PBE gives a (001) slab of gamma-tin(II) fluoride (space group P4_12_12) (film 10.2 angstroms in thickness) a VBM depth below vacuum of 5.19 eV.
PBE gives BaSrRh4Ge4 (space group C2/m) (remark: doubtful: it includes the strain energy of another functional's geometry) a heat of formation of -0.61 eV atom⁻¹.